PET-MAD-S 1.6 (machine-learned potential) predicts that Ga2InAsSb2 [Imm2] has a G_H of 28.41 GPa, an isotropic Young's modulus in the Voigt–Reuss–Hill (VRH) scheme of 71.76 GPa, a Poisson's ratio from the Hill-averaged bulk and shear moduli of 0.263, an empirical-model Hv of 4.290 GPa, a longitudinal wave velocity of the polycrystalline aggregate of 4.001 km/s and a shear sound speed (polycrystalline) of 2.269 km/s. PET-MAD-S 1.6 (machine-learned potential) gives Ba2AsCl [P4/mmm] a G_H of 21.93 GPa, an isotropic Young's modulus in the Voigt–Reuss–Hill (VRH) scheme of 54.00 GPa, an elastic constant C11 of 57.22 GPa, an elastic constant C12 of 25.27 GPa, an elastic constant C13 of 8.24 GPa and an elastic constant C33 of 107.2 GPa. MACE-MPA-0 (machine-learned potential) gives LaGd2Al3Te6 [P1] a G_H of 27.65 GPa, an isotropic Young's modulus in the Voigt–Reuss–Hill (VRH) scheme of 69.10 GPa, a highest phonon frequency at q = 0 for the cell used in the calculation of 244.1 cm^-1, a mixing enthalpy with respect to Pm LaAlTe2 and Pm GdAlTe2 of 4.156 meV/atom, a Poisson's ratio from the Hill-averaged bulk and shear moduli of 0.250 and a longitudinal wave velocity of the polycrystalline aggregate of 3.608 km/s. r²SCAN predicts that Au2O3 [Fdd2] has a G_H of 44.68 GPa, an isotropic Young's modulus in the Voigt–Reuss–Hill (VRH) scheme of 117.1 GPa, a Poisson's ratio from the Hill-averaged bulk and shear moduli of 0.311, a longitudinal wave velocity of the polycrystalline aggregate of 3.837 km/s, a shear sound speed (polycrystalline) of 2.011 km/s and a Debye temperature Θ_D from the average sound velocity of 282.8 K. PET-OMAD-S (machine-learned potential) predicts that Pt2CuIn [I4/mmm] has a G_H of 56.16 GPa, an isotropic Young's modulus in the Voigt–Reuss–Hill (VRH) scheme of 153.0 GPa, an elastic constant C11 of 236.2 GPa, an elastic constant C12 of 155.1 GPa, an elastic constant C13 of 159.7 GPa and an elastic constant C33 of 240.4 GPa. PET-MAD-S 1.6 (machine-learned potential) predicts that ordered Cd0.2Zn0.8S0.8Se0.2 [R3m] has a G_H of 27.41 GPa, an isotropic Young's modulus in the Voigt–Reuss–Hill (VRH) scheme of 72.45 GPa, an elastic constant C11 of 104.6 GPa, an elastic constant C12 of 50.24 GPa, an elastic constant C13 of 41.94 GPa and an elastic constant C33 of 133.8 GPa. PET-MAD-S 1.6 (machine-learned potential) gives AgCu2In [Ama2] a G_H of 31.74 GPa, an isotropic Young's modulus in the Voigt–Reuss–Hill (VRH) scheme of 86.08 GPa, a Poisson's ratio from the Hill-averaged bulk and shear moduli of 0.356, a longitudinal wave velocity of the polycrystalline aggregate of 3.878 km/s, a shear sound speed (polycrystalline) of 1.834 km/s and a Debye temperature Θ_D from the average sound velocity of 247.0 K. PET-OMAD-S (machine-learned potential) predicts that Al7As2Sb5 [R3m] has a G_H of 29.46 GPa, an isotropic Young's modulus in the Voigt–Reuss–Hill (VRH) scheme of 74.88 GPa, an elastic constant C11 of 98.07 GPa, an elastic constant C12 of 33.84 GPa, an elastic constant C13 of 30.03 GPa and an elastic constant C33 of 106.2 GPa. SevenNet-l3i5 (machine-learned potential) predicts that Sc2PtO2 [I4/mmm] has a G_H of 32.13 GPa, an isotropic Young's modulus in the Voigt–Reuss–Hill (VRH) scheme of 87.80 GPa, an elastic constant C11 of 154.1 GPa, an elastic constant C12 of 105.9 GPa, an elastic constant C13 of 75.17 GPa and an elastic constant C33 of 163.9 GPa. GGA-PBEsol gives Ca2PI [R-3m] a G_H of 23.09 GPa, an isotropic Young's modulus in the Voigt–Reuss–Hill (VRH) scheme of 57.28 GPa, an elastic constant C11 of 76.11 GPa, an elastic constant C12 of 21.33 GPa and an elastic constant C13 of 20.50 GPa. PET-OMAD-S (machine-learned potential) gives Cd6SSe2Te3 [P3m1] a G_H of 14.05 GPa, an isotropic Young's modulus in the Voigt–Reuss–Hill (VRH) scheme of 38.20 GPa, an elastic constant C11 of 64.11 GPa, an elastic constant C12 of 37.35 GPa, an elastic constant C13 of 32.59 GPa and an elastic constant C33 of 75.33 GPa. r²SCAN predicts that AlGaN2 [Pmn21] has a G_H of 122.2 GPa, an isotropic Young's modulus in the Voigt–Reuss–Hill (VRH) scheme of 305.7 GPa, a Poisson's ratio from the Hill-averaged bulk and shear moduli of 0.251, an empirical-model Hv of 18.45 GPa and a longitudinal wave velocity of the polycrystalline aggregate of 8.794 km/s. PET-OMAD-S (machine-learned potential) predicts that Sr3PCl3 [Pm-3m] has a G_H of 22.60 GPa, an isotropic Young's modulus in the Voigt–Reuss–Hill (VRH) scheme of 55.90 GPa, an elastic constant C11 of 89.23 GPa, an elastic constant C12 of 8.41 GPa, an elastic constant C44 of 15.00 GPa and a Poisson's ratio from the Hill-averaged bulk and shear moduli of 0.236. PET-OMat-S (machine-learned potential) predicts that TiNiCo5 [P4/mmm] has a G_H of 42.01 GPa, an isotropic Young's modulus in the Voigt–Reuss–Hill (VRH) scheme of 115.9 GPa, an elastic constant C11 of 193.3 GPa, an elastic constant C12 of 167.3 GPa, an elastic constant C13 of 140.3 GPa and an elastic constant C33 of 175.0 GPa. MACE-MPA-0 (machine-learned potential) gives BaPd2Sn [R-3m] a G_H of 21.65 GPa, an isotropic Young's modulus in the Voigt–Reuss–Hill (VRH) scheme of 55.74 GPa, an elastic constant C11 of 105.5 GPa, an elastic constant C12 of 44.81 GPa, an elastic constant C13 of 15.06 GPa and an elastic constant C33 of 59.63 GPa. MACE-MPA-0 (machine-learned potential) predicts that BaNi3Ga2 [P6/mmm] has a G_H of 34.09 GPa, an isotropic Young's modulus in the Voigt–Reuss–Hill (VRH) scheme of 88.46 GPa, an elastic constant C11 of 106.3 GPa, an elastic constant C12 of 45.22 GPa, an elastic constant C13 of 55.98 GPa and an elastic constant C33 of 136.0 GPa. PET-MAD-S 1.6 (machine-learned potential) predicts that Ge5S3Se2 [R-3m] has a G_H of 35.70 GPa, an isotropic Young's modulus in the Voigt–Reuss–Hill (VRH) scheme of 88.59 GPa, an elastic constant C11 of 101.9 GPa, an elastic constant C12 of 27.40 GPa, an elastic constant C13 of 42.07 GPa and an elastic constant C33 of 85.75 GPa. GGA-PBEsol gives MgZnCdSe2Te [P1] a G_H of 17.44 GPa, an isotropic Young's modulus in the Voigt–Reuss–Hill (VRH) scheme of 46.81 GPa, a highest phonon frequency at q = 0 for the cell used in the calculation of 282.1 cm^-1, a mixing enthalpy with respect to Cm MgZn2Se2Te and Cm MgCd2Se2Te of 1.379 meV/atom, a Poisson's ratio from the Hill-averaged bulk and shear moduli of 0.342 and a longitudinal wave velocity of the polycrystalline aggregate of 3.836 km/s. GGA-PBEsol predicts that In5AlAs3Bi3 [P3m1] has a G_H of 17.21 GPa, an isotropic Young's modulus in the Voigt–Reuss–Hill (VRH) scheme of 45.77 GPa, an elastic constant C11 of 70.01 GPa, an elastic constant C12 of 35.83 GPa, an elastic constant C13 of 28.16 GPa and an elastic constant C33 of 77.78 GPa. PET-OMAD-S (machine-learned potential) predicts that ordered Mg1.75Zn0.25Ge [P-43m] has a G_H of 32.33 GPa, an isotropic Young's modulus in the Voigt–Reuss–Hill (VRH) scheme of 80.40 GPa, a highest phonon frequency at q = 0 for the cell used in the calculation of 305.9 cm^-1, a Poisson's ratio from the Hill-averaged bulk and shear moduli of 0.244, a longitudinal wave velocity of the polycrystalline aggregate of 5.231 km/s and a shear sound speed (polycrystalline) of 3.046 km/s. PET-MAD-S 1.6 (machine-learned potential) predicts that La2Zn2AsSbO2 [P4mm] has a G_H of 29.50 GPa, an isotropic Young's modulus in the Voigt–Reuss–Hill (VRH) scheme of 76.87 GPa, an elastic constant C11 of 138.4 GPa, an elastic constant C12 of 35.44 GPa, an elastic constant C13 of 45.11 GPa and an elastic constant C33 of 75.95 GPa. GGA-PBEsol predicts that CsRbPdH4 [Pmmm] has a G_H of 8.13 GPa, an isotropic Young's modulus in the Voigt–Reuss–Hill (VRH) scheme of 20.48 GPa, a Poisson's ratio from the Hill-averaged bulk and shear moduli of 0.260, a longitudinal wave velocity of the polycrystalline aggregate of 2.644 km/s and a shear sound speed (polycrystalline) of 1.505 km/s. PET-MAD-S 1.6 (machine-learned potential) gives LiGaSe2 [I-42d] a G_H of 18.39 GPa, an isotropic Young's modulus in the Voigt–Reuss–Hill (VRH) scheme of 47.43 GPa, an elastic constant C11 of 52.49 GPa, an elastic constant C12 of 25.19 GPa, an elastic constant C13 of 32.30 GPa and an elastic constant C33 of 55.12 GPa. GGA-PBEsol gives RaP2O6 [P-31m] a G_H of 75.98 GPa, an isotropic Young's modulus in the Voigt–Reuss–Hill (VRH) scheme of 193.4 GPa, an elastic constant C11 of 324.1 GPa, an elastic constant C12 of 94.65 GPa and an elastic constant C13 of 57.39 GPa. HSE06 predicts that B4N2AsP [Pm] has a G_H of 194.3 GPa, an isotropic Young's modulus in the Voigt–Reuss–Hill (VRH) scheme of 452.5 GPa, a highest phonon frequency at q = 0 for the cell used in the calculation of 1045 cm^-1, a Poisson's ratio from the Hill-averaged bulk and shear moduli of 0.164, an empirical-model Hv of 29.34 GPa and a longitudinal wave velocity of the polycrystalline aggregate of 10.86 km/s. MACE-MPA-0 (machine-learned potential) predicts that Na3Ag3Sb2 [R-3m] has a G_H of 12.88 GPa, an isotropic Young's modulus in the Voigt–Reuss–Hill (VRH) scheme of 33.67 GPa, an elastic constant C11 of 47.85 GPa, an elastic constant C12 of 17.39 GPa, an elastic constant C13 of 18.37 GPa and an elastic constant C33 of 59.08 GPa. PET-OMat-S (machine-learned potential) gives CaCoGeSi2 [I4mm] a G_H of 40.78 GPa, an isotropic Young's modulus in the Voigt–Reuss–Hill (VRH) scheme of 106.5 GPa, an elastic constant C11 of 128.4 GPa, an elastic constant C12 of 65.01 GPa, an elastic constant C13 of 69.02 GPa and an elastic constant C33 of 172.1 GPa. PET-OMAD-S (machine-learned potential) predicts that Ti3Ta6Mo2W [Immm] has a G_H of 43.15 GPa, an isotropic Young's modulus in the Voigt–Reuss–Hill (VRH) scheme of 119.1 GPa, a highest phonon frequency at q = 0 for the cell used in the calculation of 224.5 cm^-1, a mixing enthalpy with respect to Immm TiTa2Mo and Immm TiTa2W of 0.905 meV/atom, a Poisson's ratio from the Hill-averaged bulk and shear moduli of 0.381 and a longitudinal wave velocity of the polycrystalline aggregate of 4.106 km/s. GGA-PBEsol predicts that InAl5As3Bi3 [P3m1] has a G_H of 25.96 GPa, an isotropic Young's modulus in the Voigt–Reuss–Hill (VRH) scheme of 66.78 GPa, an elastic constant C11 of 90.05 GPa, an elastic constant C12 of 36.30 GPa, an elastic constant C13 of 28.48 GPa and an elastic constant C33 of 101.7 GPa. PET-OMat-S (machine-learned potential) predicts that Nb2V3Cr [Cmmm] has a G_H of 15.28 GPa, an isotropic Young's modulus in the Voigt–Reuss–Hill (VRH) scheme of 44.54 GPa, a highest phonon frequency at q = 0 for the cell used in the calculation of 270.9 cm^-1, a mixing enthalpy with respect to Cmmm V5Cr and Cmmm Nb5Cr of 48.25 meV/atom, a Poisson's ratio from the Hill-averaged bulk and shear moduli of 0.457 and a longitudinal wave velocity of the polycrystalline aggregate of 5.156 km/s. rigid-ion Morse (force field) predicts that BaSr2Sc4O9 [R-3m] has a G_H of 67.85 GPa, an isotropic Young's modulus in the Voigt–Reuss–Hill (VRH) scheme of 173.6 GPa, an elastic constant C11 of 232.5 GPa, an elastic constant C12 of 83.81 GPa, an elastic constant C13 of 67.39 GPa and an elastic constant C33 of 279.6 GPa. PET-OMAD-S (machine-learned potential) predicts that HgCd2Sn2Te5 [Imm2] has a G_H of 19.14 GPa, an isotropic Young's modulus in the Voigt–Reuss–Hill (VRH) scheme of 50.91 GPa, a Poisson's ratio from the Hill-averaged bulk and shear moduli of 0.330, a longitudinal wave velocity of the polycrystalline aggregate of 3.152 km/s, a shear sound speed (polycrystalline) of 1.587 km/s and a Debye temperature Θ_D from the average sound velocity of 173.6 K.